Calculated properties

Compound; Symmetry; System; Functional; Remark; Result
triclinic ordered Mg₀.₂₅Cd₀.₇₅Te₀.₁₂₅S₀.₁₂₅Se₀.₇₅; P1; -; MACE-MPA-0 (machine-learned potential); -; "polycrystalline shear wave velocity 1.739 km s⁻¹; θD^el 187.6 K"
triclinic Ta₁₂MoW₅; P1̄; two solute atoms near each other; HSE06; -; electronic density of states near the Fermi level (within about 0.4 eV) 0.797 states/eV per atom
Fe2Ga2S5; P-3m1; -; HSE06; "not the ground state; doubtful: it includes the strain energy of another functional's geometry"; formation energy per atom -0.75 eV atom⁻¹
monoclinic Ba₆SSe₃Te₂; C2/m; neutral barium vacancy defect (next to 2 S, 3 Se and 1 Te), 36-site supercell; r²SCAN+D3(BJ); doubtful: the moment doesn't fit the electron count, so bands are partly filled on this k-mesh; "net magnetic moment of the simulation cell (spin only) 1.111 μ_B; largest local spin magnetic moment μ_spin 0.349 μ_B"